formula & case & method & remark & result \\
\hline
P atom occupying an Ta site in amorphous Ta$_{36}$Si$_{14}$N$_{50}$ & averaged over sites & DFT (r2SCAN) & not checked against measurements; a learned potential made the glass; only 1 site gave a value & substitution energy (against bulk P and bulk Ta) 2.03 eV \\
P in place of one Co atom 1.9 Å below the Co/Si-terminated CoSi2(110) surface & - & r²SCAN+rVV10 on rescaled rev-vdW-DF2 geometries & the same calculation in rev-vdW-DF2 missed its lab check on pure metals & substitution energy (P taken from gaseous PH3 minus 3/2 H2, Co returned to ferromagnetic solid Co) 1.19 eV; segregation energy (from the like site 3.8 Å deep, negative if this site is favored) -0.16 eV \\
one silicon atom incorporated at the iridium lattice site 0.8 Å below the IrSi (011) surface terminated by silicon & cell edges b₀ < a₀ < c₀ & RPBE on rescaled rev-vdW-DF2 geometries & the same calculation in rev-vdW-DF2 missed its lab check on pure metals; metastable, as the impurity lies lower away from the site & substitution energy (Si taken from solid Si, Ir returned to solid Ir) 1.07 eV \\
one Ta atom filling a single Si vacancy in the top atomic layer of the Si-terminated (10$\bar{1}$2) facet of NbSi$_{2}$ & - & RPBE on rescaled rev-vdW-DF2 geometries & the same calculation in rev-vdW-DF2 missed its lab check on pure metals & substitution energy (Ta taken from solid Ta, Si returned to solid Si) 2.12 eV; segregation energy (from the like site 4.1 Å deep, negative if this site is favored) 0.35 eV \\
Zn_Al in NiAl(110) (Al/Ni-terminated, site depth 2.1 Å) & - & r²SCAN+rVV10 on rescaled rev-vdW-DF2 geometries & the same calculation in rev-vdW-DF2 missed its lab check on pure metals & substitution energy (Zn taken from solid Zn, Al returned to solid Al) 0.93 eV; segregation energy (from the like site 4.2 Å deep, negative if this site is favored) 0.11 eV \\
single Cl-for-Si substitution 0.5 Å deep in the Si/Ti-terminated C54-TiSi$_{2}$(131) slab & shortest axis a, longest axis c, chlorine relaxes out of the lattice site & r²SCAN+rVV10 on rescaled rev-vdW-DF2 geometries & the same calculation in rev-vdW-DF2 missed its lab check on pure metals; metastable, as the impurity lies lower away from the site & substitution energy (Cl taken from gaseous HCl minus ½ H2, Si returned to solid Si) 0.23 eV; segregation energy (from the like site 4.6 Å deep, negative if this site is favored) -1.49 eV \\
Si-terminated TaSi$_{2}$(10$\bar{1}$2) with one Ta atom 4.2 Å below the surface replaced by I & - & BEEF-vdW on rescaled rev-vdW-DF2 geometries & the same calculation in rev-vdW-DF2 missed its lab check on pure metals; metastable, as a structure with a displaced host atom lies lower & substitution energy (I taken from gaseous HI minus ½ H2, Ta returned to solid Ta) 6.95 eV \\
Sc-terminated ScSi(010) with one Si atom 0.4 Å below the surface replaced by Cl & axes c < a < b, Cl relaxes off the site & RPBE on rescaled rev-vdW-DF2 geometries & the same calculation in rev-vdW-DF2 missed its lab check on pure metals & substitution energy (Cl taken from gaseous HCl minus ½ H2, Si returned to solid Si) -0.73 eV \\
Ti in place of one Rh atom in the top plane of the Rh(100) surface & - & RPBE on rescaled rev-vdW-DF2 geometries & the same calculation in rev-vdW-DF2 missed its lab check on pure metals & substitution energy (Ti taken from solid Ti, Rh returned to solid Rh) -1.92 eV; segregation energy (from the like site 3.7 Å deep, negative if this site is favored) 0.24 eV \\
Hf substituting for one Ru atom in the outermost plane of stepped Ru(10$\bar{1}$5) & - & BEEF-vdW on rescaled rev-vdW-DF2 geometries & the same calculation in rev-vdW-DF2 missed its lab check on pure metals & substitution energy (Hf taken from solid Hf, Ru returned to solid Ru) -1.65 eV; segregation energy (from the like site 3.9 Å deep, negative if this site is favored) -0.70 eV \\
Cu in place of one Si atom 4.4 Å below the Si-terminated tetragonal MoSi2(112) surface & - & r²SCAN+rVV10 on rescaled rev-vdW-DF2 geometries & the same calculation in rev-vdW-DF2 missed its lab check on pure metals & substitution energy (Cu taken from solid Cu, Si returned to solid Si) 1.79 eV \\
W atom occupying an Pd site in amorphous Pd$_{80}$Si$_{20}$ & averaged over sites & DFT (r2SCAN) & not checked against measurements; a learned potential made the glass & substitution energy (against bulk W and bulk Pd) 1.72 eV \\
substitutional Al impurity at a lattice site 4.6 Å beneath the (100) surface of Mo & - & RPBE on rescaled rev-vdW-DF2 geometries & the same calculation in rev-vdW-DF2 missed its lab check on pure metals & substitution energy (Al taken from solid Al, Mo returned to solid Mo) -0.13 eV \\
Al-terminated RuAl(100) with one Ru atom 4.3 Å below the surface replaced by Rh & - & rev-vdW-DF2 & this method missed its lab check on pure metals & substitution energy (Rh taken from solid Rh, Ru returned to solid Ru) -1.05 eV \\
B in place of one Co atom in the top plane of the ferromagnetic Co(0001) surface & - & rev-vdW-DF2 & this method missed its lab check on pure metals & substitution energy (B taken from gaseous BH3 minus 3/2 H2, Co returned to ferromagnetic solid Co) -0.71 eV; segregation energy (from the like site 4.0 Å deep, negative if this site is favored) -0.56 eV \\
Al atom occupying an W site in amorphous W$_{4}$N & averaged over sites & RPBE on r²SCAN geometries & not checked against measurements; a learned potential made the glass & substitution energy (against bulk Al and bulk W) -0.39 eV \\